* cubic N6WZr3 [Ia-3, #206]: r2SCAN+rVV10 theoretical density 7.25 g/cm^3, decomposition energy ΔEd (compound minus competing phases) 28 meV per atom, E_coh 6.96 eV per atom
* orthorhombic Ge2MnZr [Pbam, #55], no spin: r2SCAN theoretical density 7.84 g/cm^3, E_coh 4.55 eV per atom, density of states at the Fermi energy 0.936 per eV per atom
* tetragonal As4GeSnZn2 [I-4, #82]: r2SCAN+rVV10 theoretical density 5.47 g/cm^3, decomposition energy ΔEd (compound minus competing phases) 6 meV per atom, E_coh 3.12 eV per atom
* orthorhombic Al12HSi12Ti12 [Amm2, #38], no spin: r2SCAN theoretical density 3.82 g/cm^3, E_coh 4.73 eV per atom, density of states at the Fermi energy 0.366 per eV per atom
* orthorhombic AlSbTeZn [Pmm2, #25]: r2SCAN+rVV10 theoretical density 4.94 g/cm^3, decomposition energy ΔEd (compound minus competing phases) 45 meV per atom, E_coh 3.02 eV per atom
* matlockite-type BaFI [P4/nmm, #129]: r2SCAN+rVV10 theoretical density 5.50 g/cm^3, decomposition energy ΔEd (compound minus competing phases) -72 meV per atom, E_coh 4.76 eV per atom [measured: BaFI (P4/nmm): density 5.45 g/cm³ (Eu-doped)]
* tetragonal Te2Zr3 [I4/mmm, #139]: r2SCAN+rVV10 theoretical density 6.82 g/cm^3, decomposition energy ΔEd (compound minus competing phases) 41 meV per atom, E_coh 5.41 eV per atom, density of states at the Fermi energy 0.37 per eV per atom
* orthorhombic Si16SrY15 [Cmm2, #35]: r2SCAN theoretical density 4.41 g/cm^3, decomposition energy ΔEd (compound minus competing phases) 20 meV per atom, E_coh 5.19 eV per atom, density of states at the Fermi energy 0.49 per eV per atom